DFT results

According to HSE06 on r2SCAN geometries, an O atom (bonded to 2 In and 1 Ga; to 3 In and 1 Ga without the defect; 2.49 Å from the defect) at an O vacancy (charge 0; the missing O was bonded to 3 In and 1 Ga; nearest metals In at 1.7 Å, In at 2.2 Å, Ga at 2.2 Å, In at 2.3 Å and Ga at 3.5 Å) in am-InGaZnO4 (remark: such values missed their lab check; a learned potential made the glass; it may ionize in a larger cell) has a ¹⁷O quadrupolar coupling constant C_Q of 6.68 MHz.